Computed values

NaMnInF6 (P4_2nm, #102) was studied in r2SCAN+U (remark: the magnetic order is undecided), where its site magnetic moment (max.) equals 4.27 Bohr magnetons, its μ_0M_s equals 0.00 T and its energy of the lowest non-ferromagnetic order relative to the ferromagnetic state equals 0.0 meV per magnetic atom.
Within r2SCAN, sphalerite-type CdSe (temperature: 300, grain: 50) is found to have a κL,c(300 K) from DFT (r2SCAN) + phonon BTE of 8.18 W/mK and a ratio of polycrystalline to single-crystal lattice thermal conductivity for 50 nm grains at room temperature in r2SCAN of 31 %. In the lab, CdSe (hexagonal, P63mc) shows a thermal conductivity of 6.9 W/(m K) (single crystal, along c, undoped).
Within r2SCAN, the (20-1) face of CsRbZrTe3 (P2_1/c, #14) is found to have an E_surf of 0.20 J/m².
Within Boltzmann equation in PET-MAD, on a structure that the potential relaxed and DFT didn't, CsTlCu2Ge2Se6 (P4cc, #103) (temperature: 300) is found to have a proportion of lattice thermal conductivity due to interband phonon tunnelling at room temperature (Boltzmann transport, machine-learned interatomic potential) of 55.15 %, a four-phonon scattering fraction for heat-carrying phonons at room temperature (BTE, MLIP) of 21.0 %, a cutoff MFP giving half of the total lattice thermal conductivity at room temperature by the BTE with a machine-learned force field of 2.1 nm, a phonon thermal conductivity along a at room temperature from the BTE with MLIP force constants of 0.18 W/mK, a lattice thermal conductivity along the b axis at room temperature from the Boltzmann transport equation with a machine-learning potential of 0.18 W/mK and a phonon thermal conductivity along the c axis at room temperature from the BTE with an ML potential of 0.64 W/mK.
Within HSE06, Cs4Fe3AuAl3H18 (P-1, #2) is found to have a calculated energy band gap of 3.16 eV.
Within r2SCAN+rVV10, VReS4 (Pmma, #51) is found to have a cell volume per atom of 17.3 Å³/atom.
Mg2PdSb (F-43m, #216) was studied in r2SCAN, where its ρ_calc equals 5.86 g/cc, its decomposition energy (negative if stable) equals 394 meV/atom, its cohesive energy per atom equals 2.74 eV per atom and its electronic DOS g(EF) equals 0.59 per eV per atom.
Within HSE06, Ca3LaHfTa3O14 (R-3m, #166) is found to have a calculated energy band gap of 4.33 eV.